orthorhombic LiVN₂ (Pna2₁, orthorhombic) was studied in HSE, where its calculated lowest direct bandgap equals 2.68 eV.
Within r²SCAN, orthorhombic Ti₃CO₂ (Fddd, orthorhombic) is found to have a modulus of rigidity of 132 GPa and an elastic modulus of 333 GPa.
Within diffusion Monte Carlo on cohesion (with LDA's fixed nodes, against r2SCAN), monoclinic Na₆TeO₆ (P2₁/c, monoclinic) is found to have a cohesive energy correction ΔE_coh from diffusion quantum Monte Carlo of -0.08 eV atom⁻¹.
Within r²SCAN, Th2S3 (Pnma) (remark: the magnetic order is undecided) is found to have a highest magnetic moment on any atom of 0.06 Bohr magnetons, a volume magnetization μ0M of 0.03 T, an abs(P(EF)) of 22 % and an energetic preference for ferromagnetism over the lowest-lying alternative ordering of 2 meV per magnetic atom.
Within r²SCAN, tetragonal Ga₂SiSe (I4̄2d, tetragonal) is found to have a modulus of rigidity of 38 GPa and an elastic modulus of 95 GPa.
Within HSE, Ruddlesden-Popper SrSm₂Al₂O₇ (remark: 4f levels left out) is found to have a calculated VBM–CBM gap of 5.06 eV.
Within r2SCAN+U, a (100)-oriented murdochite-type Ni₆MnO₈ surface is found to have a specific surface energy of 1.18 J/m^2.
tetragonal Li₂SrSiSe₄ (I4̄2m, tetragonal) was studied in r2SCAN+rVV10, where its mass per unit volume equals 3.97 g/cm³, its formation energy with respect to competing phases equals -28 meV atom⁻¹ and its cohesive energy per atom equals 3.99 eV atom⁻¹.
Within r2SCAN+U, monoclinic CuV₄O₁₁ (Cm, monoclinic) (remark: the magnetic order is undecided) is found to have a highest magnetic moment on any atom of 0.66 Bohr magnetons, a volume magnetization μ0M of 0.06 T and an energetic preference for ferromagnetism over the lowest-lying alternative ordering of 0.0 meV per magnetic atom.
hexagonal Zr₆PtSb₂ (P6̄2m, hexagonal) was studied in r²SCAN, where its mass per unit volume equals 8.26 g/cm³, its formation energy with respect to competing phases equals -46 meV atom⁻¹, its cohesive energy per atom equals 5.81 eV atom⁻¹ and its density of states at the Fermi energy equals 0.65 per eV per atom.
a (101̄0)-oriented hexagonal Zr₅CuSn₃ surface (P6₃/mcm, hexagonal) was studied in r²SCAN, where its specific surface energy equals 1.44 J/m^2.
orthorhombic Y₃GeSe₂ (Immm, orthorhombic) was studied in r²SCAN, where its mass per unit volume equals 5.59 g/cm³, its formation energy with respect to competing phases equals -8 meV atom⁻¹, its cohesive energy per atom equals 5.37 eV atom⁻¹ and its density of states at the Fermi energy equals 0.27 per eV per atom.
monoclinic Co₃GeSe₅ (P2/m, monoclinic) was studied in r²SCAN, where its highest magnetic moment on any atom equals 1.10 Bohr magnetons, its volume magnetization μ0M equals 0.08 T, its abs(P(EF)) equals 83 % and its energetic preference for ferromagnetism over the lowest-lying alternative ordering equals 13 meV per magnetic atom.
α-Be₃N₂ was studied in an optimally tuned hybrid (PBE-based), where its calculated band gap indirectness (E_dir − Eg) from the optimally tuned hybrid equals 0.00 eV, its short-range HFX fraction αSR (tuned) equals 29.2 % and its ⟨r²⟩ − ⟨r⟩² of the Wannier function used for tuning equals 1.22 Å².
Within r²SCAN, orthorhombic UZr₃Tc₄ (Pmmm, orthorhombic) is found to have a mass per unit volume of 10.49 g/cm³, a formation energy with respect to competing phases of 9 meV atom⁻¹, a cohesive energy per atom of 6.33 eV atom⁻¹ and a density of states at the Fermi energy of 0.66 per eV per atom.
The (111) surface of Ti3GeO8 (C222) was studied in r2SCAN+U, where its specific surface energy equals 0.86 J/m^2.
triclinic P₂Br₄ (P1̄, triclinic) was studied in r2SCAN+D4, where its modulus of rigidity equals 5 GPa and its elastic modulus equals 12 GPa.
Within the RPA on formation and cohesion (on r2SCAN's orbitals), monoclinic Sr₅CaO₆ (C2/m, monoclinic) is found to have a cohesive energy E_coh from ACFDT-RPA of 5.05 eV atom⁻¹ and an energy of formation from the elements within the RPA of -3.06 eV atom⁻¹.
Fe3Au (P4/mmm) was studied in r²SCAN, where its magnetic moment per atom equals 2.19 Bohr magnetons per atom.
Cr2TiS4 (C2/m) was studied in PBEsol+DMFT at 600 K with a fixed double counting, paramagnetic, where its gap in the paramagnetic DMFT spectral function equals 0.0 eV, its highest DMFT-calculated instantaneous local moment along the quantization axis equals 3.55 Bohr magnetons and its DMFT local moment m_loc on long timescales equals 3.33 Bohr magnetons.
Within r2SCAN+rVV10, trigonal SrMg₅P₄ (P3̄m1, trigonal) is found to have an E_f of -0.96 eV atom⁻¹.
CsCl-type VMn was studied in r²SCAN, where its E_f equals -0.22 eV atom⁻¹.
cubic ScSi (Fm3̄m, cubic) was studied in r²SCAN, where its mean atomic volume equals 20.5 A^3/atom.
orthorhombic Gd₃AlO₆ (Cmc2₁, orthorhombic) was studied in r²SCAN, where its modulus of rigidity equals 65 GPa and its elastic modulus equals 170 GPa.